Simulation summary

LAK on r²SCAN geometries run on amorphous In-Ga-Zn oxide (In:Ga:Zn = 2:3:1), O atom (neighbours Zn at 1.97 Å (which has 4 O), In at 2.13 Å (5 O), In at 2.25 Å (6 O), In at 2.49 Å (4 O); 2.1 Å from the defect) at an O vacancy (charge +1; the missing O was bonded to 2 In and 1 Ga; nearest metals In at 1.7 Å, Ga at 1.8 Å, In at 2.5 Å, Ga at 2.9 Å and Zn at 3.0 Å) (remark: not checked against measurements; a learned potential made the glass; this form is never the stable one in HSE06) finished: contact hyperfine parameter for O-17 = -83.0 MHz, smallest-magnitude principal value of the ¹⁷O hyperfine tensor = -71.0 MHz, intermediate-magnitude principal value of the ¹⁷O hyperfine tensor = -71.0 MHz, ¹⁷O hyperfine tensor eigenvalue of greatest magnitude = -108 MHz
RPBE//rev-vdW-DF2 run on reaction Ru(C6H6)* → Ru(cyclo[CCHCHCHCHCH])* + H* on Ru(10-11) (remark: this method puts whole depositions too far uphill) finished: reaction energy E_rxn, non-interacting separate adsorbates = -0.37 eV
ωB97M(2) with measured sublimation enthalpies run on reaction MoO2Cl2(g) + 2/9 (CH3)3CNH2(g) → Mo(s) + 8/9 CO2(g) + 1/9 N2(g) + 2 HCl(g) + 2/9 H2O(g) (remark: the same calculation in ωB97M-V missed its lab check) finished: 298 K reaction enthalpy = 0.92 eV
DFT-HSE06 run on monoclinic zirconium(IV) oxide [P2_1/c], Ru dopant on a Zr site, net spin moment: 1 μB for charge -3, 0 μB for charge -4, metastable defect configuration for charge -3 (remark: one charge is never the lowest (negative U); a lower electronic state was found; such energies were too low in their lab check) finished: vertical absorption energy for exciting an electron from the defect at charge -4 to the conduction band = 2.30 eV
CCSD(T)//ωB97X-D3(BJ) run on vapor-phase elimination of atomic Cl from RuCl3(OH) to give RuCl2(OH) (remark: not checked against measurements; some of this molecule's thresholds have a large triples correction; a ground state's spin is unsure) finished: dissociation energy at 0 K = 2.54 eV
r²SCAN+rVV10 run on a 3-atom Co cluster on bare NiAl(110), lowest heaped or upright form finished: shortest Co-Co internuclear distance in the cluster = 2.28 angstrom, minimum distance to surface Ni atoms = 2.37 angstrom, Bader net charge on the supported cluster (positive = electron-deficient) = -0.58 e, cluster-projected net spin moment, Hirshfeld scheme = 6.3 Bohr magnetons, metal–support adhesion energy of the whole cluster, with the free cluster held in its adsorbed shape (positive if bound) = 5.47 eV
HSE06 on r²SCAN geometries run on amorphous indium-gallium oxide (1:5 In:Ga), In atom (neighbours O at 2.08, 2.10, 2.27 and 2.46 Å; H at 2.19 Å; nearest metal Ga at 2.67 Å; 1.89 Å from the defect) at an O vacancy holding one H (charge 0; as H on metal; the missing O was bonded to 1 In and 2 Ga; nearest metals In at 1.9 Å, Ga at 2.0 Å, Ga at 2.3 Å, Ga at 3.2 Å and Ga at 3.6 Å) (remark: a learned potential made the glass; this form is never the stable one in HSE06) finished: integrated s spin density within the atom's PAW sphere = 0.094 electrons, p component of the local spin magnetization in the PAW sphere = 0.067 electrons, local d spin magnetization in the PAW sphere = 0.013 electrons
harmonic transition-state theory on r²SCAN+rVV10//rev-vdW-DF2 run on the reaction Sc(CH3CH(CH2)CH3)Br2* → Sc(CH3C(CH2)CH3)Br2* + H* on Al/Sc-terminated Al3Sc(111) (remark: the same calculation in rev-vdW-DF2 missed its lab check on barriers; the barrier may be too low, as DFT didn't follow the whole path) finished: log10(k_f/s⁻¹) at 200 °C = 7.6, log10(k_f/s⁻¹) at 300 °C = 8.6, log10(k_f/s⁻¹) at 400 °C = 9.2, lg(k_rev/s⁻¹) at 300 °C, site-normalised, unit coverages = 6.2